{"formula": "cadmium zirconium titanium oxide (Cd8ZrTi3O16)", "sg": "No. 3", "xc": "vdW-DF-cx", "remark": "doubtful: it includes the strain energy of another functional's geometry", "formation energy referenced to the P4322 phases of Cd2TiO4 and Cd2ZrO4 [meV atom⁻¹]": 3.439}